First-principles data

V_O–F complex near the a-La2O3/a-SiO2 interface, 1.8 Å into the amorphous La2O3 from interface 1 by r²SCAN (remark: one site in one model; a metastable level in HSE06; the glass itself may hold the carrier; includes a wider rearrangement of the stack; the same calculation in HSE06 missed its lab check) => trap energy E_T − E_V for the +2/+1 transition, with respect to the a-La2O3 valence band 0.31 eV, trap energy E_T − E_V for the +1/0 transition, with respect to the a-La2O3 valence band 3.55 eV
interstitial-type H defect near the boundary of non-crystalline La2O3 on non-crystalline HfO2, 5.2 Å into the amorphous HfO2 from interface 1, bonded to 1 O at charge +1, bonded to 3 Hf at charge -1 by HSE06 (remark: one site in one model; a metastable level; the H stays a proton, with its electrons on the stack's own atoms; this method missed its lab check) => trap energy E_T − E_V for the 0/-1 transition, with respect to the a-La2O3 valence band 1.20 eV, (0/-1) charge transition level below the CBM of amorphous La2O3 3.53 eV, trap energy E_T − E_V for the 0/-1 transition, with respect to the a-HfO2 valence band 1.87 eV, (0/-1) charge transition level below the CBM of amorphous HfO2 3.68 eV